Crystal; Symmetry; Method; Result
Al₈BC₅; R3̄m; r2SCAN meta-GGA; "r2SCAN-calculated λ × mean-squared phonon energy 776 meV²; logarithmic average phonon frequency ω_log in r2SCAN 33.2 meV"
Rb₂GeS₃; C2/m; HSE06, with r²SCAN's spin-orbit correction; computed absorber energy bandgap (E_g) in the photodiode 3.39 eV